formula & symmetry & system & functional & result \\
\hline
HfZrNi$_2$Si$_4$ & P4mm, tetragonal & - & DFT (r2SCAN) & DOS within ~0.4 eV of E$_F$ 0.587 states/eV per atom \\
CuIrAl4 & Pmmn & 2 + 2 superlattice & DFT-PBEsol & DOS within ~0.4 eV of E$_F$ 0.406 states/eV per atom \\
Rh$_6$FeIr & P-6m2, hexagonal & superlattice with 1/1 periodicity & TM & DOS within ~0.4 eV of E$_F$ 1.179 states/eV per atom; electron spin polarization in an energy window around E$_F$ 12.81 %; largest atomic spin magnetic moment 3.144 μ_B \\
WRh$_2$ & Cmcm, orthorhombic & - & DFT-PBEsol & DOS within ~0.4 eV of E$_F$ 0.717 states/eV per atom \\